## NiAl (nickel monoaluminide) (Pm-3m, #221), (110) cleavage with Cu replacing Ni atoms at the fracture plane, Cu coverage 2.16 nm⁻², i.e. 1 per 4 surface primitive cells, neutral supercell, 2.02 Å interplanar spacing at the cut, both fracture faces terminated by Ni and Al
PBEsol on rescaled r2SCAN geometries results
remark: not checked against measurements
change in the rigid work of separation per Cu atom (from the pure crystal's): -0.39 eV
peak traction (in rigid separation, estimated at r2SCAN's peak opening): 26.0 GPa
relative change in the peak traction (from the pure crystal's, estimated at r2SCAN's peak opening): -3.8 %